* orthorhombic ordered Ge2.5Si4.5C [Pmm2], Ga on the Ge site (next to 1 C), 1 in every 20 substituted: r2SCAN+SOC density of states within about 0.4 eV of the Fermi level 0.075 states/eV per atom